DFT results

At the DFT-PBE level, a neutral interstitial fluorine atom in PtSSe [P3m1] (24-atom supercell) shows a theoretical HOMO-LUMO gap of 0.000 eV.
At the DFT (LDA) level, a neutral tellurium-on-manganese antisite defect in manganese bismuth telluride (MnBi₂Te₄) [R3̄m] (28-atom supercell) (remark: doubtful: the moment doesn't fit the electron count, so bands are partly filled on this k-mesh) shows a theoretical HOMO-LUMO gap of 0.000 eV.
At the vdW-DF-cx level, a neutral native germanium interstitial in hexagonal-diamond Ge (48-atom supercell) shows a theoretical HOMO-LUMO gap of 0.000 eV.
According to DFT-HSE06, phosphorus substituting for selenium (next to 2 Mo and 1 W) in a sheet of W₂MoS₄Se₂ (1 out of 6) has a theoretical HOMO-LUMO gap of 0.000 eV.